Simulation summary

Rb2PtBr2I4 [I4/mmm, no. 139], Se substitutional on Br, 1 in 8 | DFT (PBEsol) | net spin magnetization integrated over the cell 1.005 μB | largest single-site spin moment (m_max) 0.480 μB
Ag2GaAl6(100) [C2/m, no. 12], 8.5 Å film | r2SCAN meta-GGA | mean density of states in a window of roughly ±0.2 eV centred on EF 0.362 states/eV per atom
AuSb [Fm-3m, no. 225], neutral interstitial Ar, 32-atom cell, Sb-rich | AM05 (remark: doubtful: it includes the strain energy of another functional's geometry) | defect formation enthalpy ΔHf 2.73 eV
Ag2O3 (silver sesquioxide) [Fdd2, no. 43], (110) surface plane, 12.1 Å film | DFT (PBEsol) | electron affinity (EA) 6.14 eV
ScZrRuIr [Imm2, no. 44] | r2SCAN meta-GGA | mean density of states in a window of roughly ±0.4 eV centred on EF 0.316 states/eV per atom | polycrystalline shear modulus in the Voigt-Reuss-Hill approximation 88.03 GPa | polycrystalline Young's modulus (Hill) 228.3 GPa | ν_VRH 0.297 | longitudinal wave speed cL in a polycrystal 5.385 km s⁻¹ | S-wave velocity of the polycrystalline material 2.896 km s⁻¹
TiPo [P6_3/mmc, no. 194], Hf substitutional on Ti, 25% Hf | r2SCAN meta-GGA | mean density of states in a window of roughly ±0.4 eV centred on EF 0.784 states/eV per atom
NaAlP2Se6, As substitutional on P in a sheet, 7.14% As | r²SCAN+rVV10 | VBM depth below vacuum 6.45 eV
SrMgPd2Hg [F222, no. 22] | AM05 | calculated Eg 0.00 eV
Ta2NbMo3Co15Pt3 [P1, no. 1] | r2SCAN meta-GGA (remark: doubtful) | enthalpy of mixing ΔH_mix from the P1 end members TaMoCo5Pt and NbMoCo5Pt 0.223 meV atom⁻¹
Hf4ZnN2 [P2_1/m, no. 11], neutral vacant Hf site (3-fold site), 28-atom cell | DFT (PBEsol) | mean density of states in a window of roughly ±0.4 eV centred on EF 0.412 states/eV per atom
V2WB6 [P6/mmm, no. 191], neutral vacant vanadium site, 27-atom cell, from the pure elements | SevenNet-0 (machine-learned potential) | defect formation enthalpy ΔHf 1.56 eV
Hf2MnB2 [P4/mbm, no. 127], Re substitutional on Mn, 1 in 6 | MS-B86bl (remark: doubtful: it includes the strain energy of another functional's geometry) | substitutional energy -0.41 eV
FrLi2AgS2 [C2/m, no. 12] | r2SCAN meta-GGA | ΔHf -0.96 eV/atom
ScPt2Zn [P4/mmm, no. 123] | DFT (PBEsol) (remark: without LO-TO splitting) | ω_max(Γ) 295 cm⁻¹
Sc2MnRh3(010) [Cmmm, no. 65], 6.6 Å film | HSEsol (remark: doubtful: it includes the strain energy of another functional's geometry) | surface energy σ 2.17 J m⁻²
MnFe3Ni(11-20) [R3m, no. 160], 4.8 Å film | HSE12s | calculated Eg 0.00 eV